Computed values

Compound; Space group; Functional; Result
BaAl2Si3O4N4; Cmc21; r²SCAN; "occupation n_5p per Ba atom 5.9; centre of gravity of the occupied Ba 5p states with respect to the top of the valence band -11.74 eV; occupation n_3p per Al atom 0.8; centre of gravity of the occupied Al 3p states with respect to the top of the valence band -3.74 eV; occupation n_3p per Si atom 1.1; centre of gravity of the occupied Si 3p states with respect to the top of the valence band -4.65 eV"
YMg3Pd2; Immm; r²SCAN; "occupation n_4d per Y atom 2.2; normalized first moment of the occupied Y 4d projected density of states about EF -2.26 eV; occupation n_4d per Pd atom 9.6; normalized first moment of the occupied Pd 4d projected density of states about EF -3.35 eV"
Na2Sc2NpSe6; C2/m; r2SCAN+rVV10; "occupation n_3d per Sc atom 1.6; occupation n_6d per Np atom 2.4; occupation n_5f per Np atom 4.0; centre of gravity of the occupied Np 5f states with respect to the top of the valence band -0.48 eV; occupation n_4p per Se atom 4.7; centre of gravity of the occupied Se 4p states with respect to the top of the valence band -1.75 eV"
Ti3Ta3Sb2; R32; r²SCAN; "occupation n_3d per Ti atom 3.0; normalized first moment of the occupied Ti 3d projected density of states about EF -1.45 eV; occupation n_5d per Ta atom 4.3; normalized first moment of the occupied Ta 5d projected density of states about EF -1.84 eV; occupation n_5s per Sb atom 1.4; normalized first moment of the occupied Sb 5s projected density of states about EF -10.80 eV"
Ti4In3Ga; P4/mmm; r²SCAN; "occupation n_3d per Ti atom 2.9; normalized first moment of the occupied Ti 3d projected density of states about EF -1.37 eV; occupation n_5s per In atom 1.1; normalized first moment of the occupied In 5s projected density of states about EF -6.39 eV; occupation n_5p per In atom 2.5; normalized first moment of the occupied In 5p projected density of states about EF -3.24 eV"
CrPd5As; P4/mmm; r²SCAN; "occupation n_4p per As atom 3.4; normalized first moment of the occupied As 4p projected density of states about EF -5.08 eV"
Sr2PrSbO6; P21/c; r²SCAN; "occupation n_2p per O atom 5.1; centre of gravity of the occupied O 2p states with respect to the top of the valence band -1.47 eV"
MnPd8Al2; C2/m; r²SCAN; "occupation n_3d per Mn atom 5.4; normalized first moment of the occupied Mn 3d projected density of states about EF -3.15 eV; occupation n_4d per Pd atom 9.4; normalized first moment of the occupied Pd 4d projected density of states about EF -2.90 eV; occupation n_3p per Al atom 2.0; normalized first moment of the occupied Al 3p projected density of states about EF -4.01 eV"
GdY2Cu3In3; Amm2; r²SCAN; "occupation n_3d per Cu atom 9.7; normalized first moment of the occupied Cu 3d projected density of states about EF -3.27 eV; occupation n_5s per In atom 1.2; normalized first moment of the occupied In 5s projected density of states about EF -5.88 eV; occupation n_5p per In atom 2.5; normalized first moment of the occupied In 5p projected density of states about EF -2.44 eV"
Ti6RuSn2; P-62m; r²SCAN; "occupation n_3d per Ti atom 2.9; normalized first moment of the occupied Ti 3d projected density of states about EF -1.41 eV; occupation n_4d per Ru atom 7.3; normalized first moment of the occupied Ru 4d projected density of states about EF -2.95 eV; occupation n_5s per Sn atom 1.4; normalized first moment of the occupied Sn 5s projected density of states about EF -8.06 eV"
LaCoSb2; I4/mmm; r²SCAN; "occupation n_5s per Sb atom 1.6; normalized first moment of the occupied Sb 5s projected density of states about EF -9.56 eV; occupation n_5p per Sb atom 3.5; normalized first moment of the occupied Sb 5p projected density of states about EF -2.99 eV"
C14H9BrOS; P21; r2SCAN+rVV10; "occupation n_3p per S atom 3.9; centre of gravity of the occupied S 3p states with respect to the top of the valence band -2.99 eV; occupation n_4p per Br atom 5.0; centre of gravity of the occupied Br 4p states with respect to the top of the valence band -2.74 eV"